InAlO3 in P6_3/mmc, neutral aluminum monovacancy (V(Al)), supercell of 30 atoms / DFT (LDA) / total spin moment m_s of the cell 3 μB / largest single-site spin moment (m_max) 0.499 μB
Ga3AlP2As2 in R3m, neutral P interstitial, 32-atom cell / MS2 (remark: doubtful) / total spin moment m_s of the cell 1 μB